Calculated properties

| formula | space group | theory | vanadium 3d density of states at the Fermi energy per eV per vanadium atom | tungsten 5d density of states at the Fermi energy per eV per tungsten atom | molybdenum 4d density of states at the Fermi energy per eV per molybdenum atom |
|---|---|---|---|---|---|
| VWMo2 | Fm-3m | r²SCAN | 0.47 | 0.27 | 0.39 |